1. LaIn₈Ga₁₆Al₇O₄₈ [C2, no. 5]: r²SCANh calculated electronic band gap 3.60 eV
2. ZrNb2C3 [Immm]: r2SCAN meta-GGA elongation ratio of the Wulff shape 1.01, flatness of the minimum-surface-energy crystal shape 1, relative area of the most exposed facet family in the Wulff construction 67 %, average surface energy of the equilibrium crystal shape 1.60 J/m2, 5 nm particle formation energy -0.591 eV per atom, sphericity of the Wulff shape 0.81
3. Sr3Pt2Ga [Pnma], (101) surface: r2SCAN meta-GGA surface energy σ 0.51 J/m2
4. Lu₂Fe₂Ge₂C [C2/m, no. 12]: r2SCAN meta-GGA calculated density 9.33 g/cm³, energy above the lowest-energy combination of other phases -46 meV atom⁻¹, E_coh 5.31 eV per atom, electronic DOS g(E_F) 0.33 per eV per atom
5. CsBiS₂ [R3̄m, no. 166]: r²SCAN+rVV10 E_f -0.94 eV per atom
6. La₅PTe₄ [I4/mmm, no. 139]: r²SCAN+rVV10 B_0 62 GPa
7. AgAl5S8 [F-43m]: r2SCAN meta-GGA net magnetic moment μ 0.00 μB per atom
8. In3AlP4 [P-43m]: r²SCAN+rVV10 mean atomic volume 24.1 Å^3/atom
9. chalcopyrite LiGaTe2 [I-42d]: r2SCAN meta-GGA clamped-ion permittivity ε_∞ computed with the r2SCAN functional 6.63
10. Mg₃MoN₄ [Pmn2₁, no. 31]: the study of doping limits (r²SCAN+rVV10, against HSE06's band edges) n-type Fermi-level limit below E_C 0.04 eV, lowest Fermi level attainable by p-type doping, referenced to the VBM 1.07 eV, larger of the doping-limit offsets E_C − E_lim(n) and E_lim(p) − E_V 1.07 eV
11. Sr₁₆RuV₇O₃₂ [P4/mmm, no. 123]: r²SCAN+U net magnetic moment μ 0.02 μB per atom
12. Ti₄GeN₃ [P6₃/mmc, no. 194], (101̄0) face: r2SCAN meta-GGA (remark: on (10−10), next to Ti) dissociation barrier of adsorbed H₂ (r2SCAN) 0.56 eV, r2SCAN H₂(g) dissociative chemisorption barrier 0.33 eV, r2SCAN transition-state energy for H₂ dissociation 0.33 eV